Task: estimate the PW91 result for the (010) surface of SnSiO4 (space group Cmmm) (6.4 Å film) (remark: doubtful: it includes the strain energy of another functional's geometry).
Answer: specific surface energy 0.91 J/m^2

Task: estimate the DFT (PBEsol) result for a (11-20)-oriented surface of TiO (titanium monoxide) (space group P-6m2) (t_film = 8.4 Å).
Answer: specific surface energy 2.46 J/m^2

Task: estimate the PET-OMAD-S (machine-learned potential) result for a (10-11)-oriented surface of rhombohedral antimony (t_film = 7.2 Å).
Answer: specific surface energy 0.30 J/m^2

Task: estimate the MACE-MPA-0 (machine-learned potential) result for a (100)-oriented surface of Hf1 W1 (space group Cmmm) (t_film = 11.7 Å).
Answer: specific surface energy 2.10 J/m^2

Q: What does PET-OMat-S (machine-learned potential) give for a (010)-oriented surface of Au1 Cu1 Sb1 (space group Pmm2) (t_film = 10.5 Å)?
A: The specific surface energy is 0.61 J/m^2.

Q: What does PBEsol+D3 give for a (11-20)-oriented surface of Au1 Cu1 Sn2 (space group P-3m1) (t_film = 8.5 Å) (remark: doubtful: it includes the strain energy of another functional's geometry)?
A: The specific surface energy is 1.33 J/m^2.

Task: estimate the DFT (PBE) result for a (100)-oriented surface of As2 Cd1 Hf1 O8 (space group I-4m2) (t_film = 10.3 Å) (remark: doubtful: it includes the strain energy of another functional's geometry).
Answer: specific surface energy 0.38 J/m^2

Q: What does DFT (PBE) give for the (110) surface of MoSi2-type Ti2Zn (space group I4/mmm) (4.3 Å film)?
A: The specific surface energy is 1.77 J/m^2.

Task: estimate the DFT (PBE) result for a (010)-oriented surface of Nb1 W2 (space group Fmmm) (t_film = 4.6 Å).
Answer: specific surface energy 2.85 J/m^2

Q: What does SevenNet-l3i5 (machine-learned potential) give for a (11-20)-oriented surface of Ca2NBr (calcium nitride bromide) (space group R-3m) (t_film = 5.5 Å)?
A: The specific surface energy is 0.74 J/m^2.

Task: estimate the MACE-MPA-0 (machine-learned potential) result for the (10-11) surface of GaAlO3 (space group R-3) (16.3 Å film).
Answer: specific surface energy 1.62 J/m^2

Q: What does DFT (PBEsol) give for a (10-10)-oriented surface of SiC (silicon carbide) (space group P6_3/mmc) (t_film = 12.4 Å)?
A: The specific surface energy is 3.30 J/m^2.
In experiments on SiC (phase not stated), the mean surface energy is 2.8 J/m² (ceramic).

Q: What does SevenNet-l3i5 (machine-learned potential) give for a (11-20)-oriented surface of ordered Ta0.5Nb0.5C (space group P-6m2) (t_film = 6.1 Å)?
A: The specific surface energy is 2.42 J/m^2.

Task: estimate the r2SCAN meta-GGA result for a (0001)-oriented surface of ilmenite-type zinc metatitanate (space group R-3) (t_film = 4.6 Å).
Answer: specific surface energy 0.77 J/m^2

Task: estimate the PET-OMat-S+D3(BJ) (machine-learned potential) result for a (010)-oriented surface of Hf1 Pd1 Si1 (space group Pnma) (t_film = 3.9 Å).
Answer: specific surface energy 2.43 J/m^2

Task: estimate the r2SCAN+rVV10 result for the (0001) surface of HfNi3 (space group R-3m) (19.0 Å film).
Answer: specific surface energy 2.69 J/m^2

Q: What does DFT-LDA give for the (110) surface of B2 TiZn (space group Pm-3m) (8.8 Å film) (remark: doubtful: it includes the strain energy of another functional's geometry)?
A: The specific surface energy is 2.25 J/m^2.

Q: What does r2SCAN+D3(BJ)-ATM give for a (010)-oriented surface of Cu3 In2 O6 Sc1 (space group C2/m) (t_film = 4.9 Å) (remark: doubtful: it includes the strain energy of another functional's geometry)?
A: The specific surface energy is 1.25 J/m^2.

Task: estimate the DFT-LDA result for the (101) surface of Ni2TlS2 (space group I4/mmm) (3.6 Å film).
Answer: specific surface energy 0.64 J/m^2

Q: What does DFT (PBE) give for the (11-20) surface of Sc3AlN4 (space group R-3m) (7.8 Å film)?
A: The specific surface energy is 2.62 J/m^2.

Q: What does r2SCAN+SOC give for the (11-20) surface of CuInO2 (space group P3m1) (6.9 Å film) (remark: doubtful: it includes the strain energy of another functional's geometry)?
A: The specific surface energy is 0.70 J/m^2.

Task: estimate the PET-OMAD-S (machine-learned potential) result for a (11-20)-oriented surface of CsAsF6 (cesium hexafluoroarsenate) (space group R-3) (t_film = 11.1 Å).
Answer: specific surface energy 0.07 J/m^2

Task: estimate the WC result for a (110)-oriented surface of La1 N2 O1 Ta1 (space group Fmmm) (t_film = 8.4 Å) (remark: doubtful: it includes the strain energy of another functional's geometry).
Answer: specific surface energy 1.46 J/m^2

Task: estimate the DFT (PBEsol) result for the (11-20) surface of Ga3Al2As4Sb (space group R3m) (8.2 Å film).
Answer: specific surface energy 0.63 J/m^2